CuAu-ordered AlGaN$_2$ / SevenNet-l3i5 (machine-learned potential) / average volume per atom: 11.2 Å³ per atom
lanthanum cadmium indium carbide (La$_6$CdInC$_2$) in P4/mmm, +1.6% biaxial strain in the (110) plane / PBEsol / strain component in the direction normal to (110): -1.243 %
SnYSbS$_4$ in I$\bar{4}$m2 / PBE / density ρ: 4.328 g/cm³ / average nearest-neighbor distance: 2.739 Å / a-axis length: 5.595 Å / lattice parameter c: 11.22 Å / mean Y-site bond distance (CN = 6): 2.778 Å
lanthanum lutetium oxide in P3m1, +1.6% biaxial strain in the (0001) plane / PBEsol (remark: without LO-TO splitting) / highest Γ-point phonon frequency: 530 1/cm